First-principles data

GGA-PBEsol predicts that h-BN-like Al0.83Sc0.17N with 8.33% Ga substitution on the cation sublattice, layers constrained to be planar (0 GPa, Al36Sc8Ga4N48 quasirandom supercell, single configuration) has a lattice parameter a of 3.371 Å and a unit-cell edge c of 4.242 Å. HSE06 on r2SCAN geometries predicts that an O atom (neighbours Zn at 1.96 Å (which has 4 O), In at 2.10 Å (4 O), In at 2.16 Å (6 O), Ga at 2.19 Å (5 O); 3.34 Å from the defect) at an O vacancy (charge +1; the missing O was bonded to 1 In and 3 Zn; nearest metals Zn at 1.8 Å, In at 2.0 Å, Zn at 2.5 Å, Zn at 2.8 Å and Zn at 3.7 Å) in non-crystalline In–Ga–Zn oxide with [In]:[Ga]:[Zn] = 5:1:6 (remark: not checked against measurements; a learned potential made the glass; it may ionize in a larger cell; this form is never the stable one in HSE06) has a Fermi contact coupling A_iso of ¹⁷O of -60.0 MHz, a smallest-magnitude ¹⁷O A-tensor principal component of -39.0 MHz, a principal ¹⁷O HFCC (middle in magnitude) of -40.0 MHz and a principal ¹⁷O hyperfine coupling constant of largest magnitude of -101 MHz. HSE06 on r2SCAN geometries gives an O atom (bonded to 2 In and 2 Zn at 2.01 to 2.13 Å) in amorphous In-Zn oxide (In:Zn = 1:2) (defect-free, quenched sample 1) (remark: such values missed their lab check; a learned potential made the glass) a C_Q(¹⁷O) of -3.65 MHz. r2SCAN on HSE06 geometries gives Pt at the Si position in beta-Si3N4 (charge -1, spin 1/2, about C1 symmetry, nucleus: Pt with 4 N at 1.97 to 2.12 Å, part of the defect and with the most spin) (remark: transition-metal guests' couplings missed their lab check; the orbital term is left out, and may be large; in a test radical the isotropic part was over 25% off the all-electron value) an anisotropic ¹⁹⁵Pt hyperfine coupling constant b (A∥ = a + 2b) of 279 MHz. r2SCAN+rVV10 predicts that the reaction Si-O + H2 → Si-H + H-O of one molecule with one Si-O bond in amorphous-phase SiO2 (in the reactant complex for cleavage of one typical Si–O bond (length 1.63 Å, Si–O–Si angle 128°, Si center bound to 4 O, departing O to 2 Si)) (remark: a learned potential made the glass) has a distance of the departing oxygen atom from the attacked silicon atom of 1.63 Å, a d(Si–H) between the attacked atom and the attacking atom from the molecule of 4.07 Å, a distance d(H–H) between the molecule's attacking atom and the atom being transferred of 0.75 Å and a leaving O–transferred H separation of 2.94 Å. ωB97X-D3(BJ) predicts that the gas-phase ligand exchange Ir(acac)(CO)2 + AlH3 → IrH(CO)2 + AlH2(acac) (acac: acetylacetonate) has a newly formed Ir–H bond distance in product 1 of 1.54 Å, a Mayer bond index for the Ir-H bond formed in the first product of 0.97, a Hirshfeld charge of Ir in the first product of -0.01 e, a d(Al–O) of the new bond in the second product of 1.84 Å, a second-product Mayer bond order for the newly created Al–O bond of 1.38 and a Hirshfeld atomic charge of Al in the second reaction product of 0.41 e. scalar-relativistic CCSD(T) gives an isolated pair of neutral Nb atoms (lowest electronic state found, relative to the separate atoms) (remark: not checked against measurements) a pair potential V(r) at r = 1.1 Å of 109.4 eV, a pair potential V(r) at r = 1.2 Å of 64.48 eV, a pair potential V(r) at r = 1.3 Å of 36.65 eV, a pair potential V(r) at r = 1.4 Å of 19.26 eV, a pair potential V(r) at r = 1.5 Å of 8.532 eV and a pair potential V(r) at r = 1.6 Å of 2.142 eV. transition-state theory on optB88-vdW//r2SCAN+rVV10 predicts that the reaction MoO2Br2 → MoO2Br* + Br* at a full inhibitor layer of butanethiol (bound by BuSH → C4H9S* + ½ H2; 5.6 per nm²) on TiN (100), bare (A = 1.78 nm², P = 10 Pa) (remark: not checked against measurements; from a constrained structure, not a true saddle; other bonds change too; the inhibitors move aside, over an unknown barrier; the reference layer relaxed to a lower form; the top may be a constrained point on the way into the layer; with estimated vibrations) has an Arrhenius activation energy for reaction from the adsorbed state (400 °C) of 1.38 eV, a log10 of the rate constant from the adsorbed state in s⁻¹ at 400 °C of 2.3, a common logarithm of the rate coefficient for the reverse process (per second) at 400 °C of -1.0 and a log10 of the forward rate per site in s⁻¹ at 400 °C, ignoring the reverse reaction of -8.1.